Computed values

Q: What does HSE06 give for CsKPb2O3 (space group C2)?
A: The theoretical smallest direct gap is 2.590 eV.

Q: What does HSE06 give for HfSn2GeO8 (space group C2/m) (at the lattice parameters of HfTi2GeO8)?
A: The theoretical smallest direct gap is 4.790 eV.

Q: What does r2SCAN+D3(BJ) give for Mg2ZnS3 (space group Cc) (on the lattice of Mg2ZnSe3)?
A: The theoretical smallest direct gap is 2.846 eV.

Q: What does GLLB-SC give for ordered Zr0.5Ti0.5GeO4 (space group Immm) (at 5 GPa)?
A: The theoretical smallest direct gap is 3.645 eV.

Q: What does PBE0 give for ZnTiN2 (space group I-42d)?
A: The theoretical smallest direct gap is 4.436 eV.

Task: estimate the HSE06 result for Ac2O3 (space group P-3m1) (at 16 GPa).
Answer: theoretical smallest direct gap 5.236 eV

Task: estimate the TASK result for half-Heusler TaRuSb (under uniaxial strain of +1.2% in the [001] direction).
Answer: theoretical smallest direct gap 2.329 eV

Q: What does DD-r2SCANH give for Al2Si2S3O3 (space group P1)?
A: The theoretical smallest direct gap is 4.660 eV.

Q: What does LDA give for Mg3BN3 (space group P4/mmm) (under uniaxial strain of +2.4% in the [110] direction)?
A: The theoretical smallest direct gap is 0.354 eV.

Task: estimate the DD-r2SCANH result for 4H-ZnS.
Answer: theoretical smallest direct gap 3.772 eV
When it is measured, the band gap is 3.85 eV (4H).

Task: estimate the LC-ωPBE result for Y2GeO5 (space group Cmc21).
Answer: theoretical smallest direct gap 9.377 eV

Task: estimate the mBEEF result for CsSbCl6 (space group R-3) ((0001) biaxial strain, ε_∥ = +2.4%, ε_⊥ = 0).
Answer: theoretical smallest direct gap 2.503 eV